Task: estimate the HISS result for H interstitial near the Si(001) interface with Si3N4 (7.2 Å into the Si from interface 1, bonded to 2 Si at charge +1, bonded to 1 Si at charge -1) (remark: one site in one model; the same calculation in HSE06 missed its lab check).
Answer: E_t − E_v (+1/-1), Si 1.08 eV

Q: What does HSE06 give for a regular Si-Si bond with added NH near the interface of nitrided SiO2 on Si(001) (distance from interface 1 into the Si: 1.2 Å) (remark: one site in one model; a metastable level; a lower structure may be missing; this method missed its lab check)?
A: The E_t − E_v (-1/-2), Si is 0.97 eV.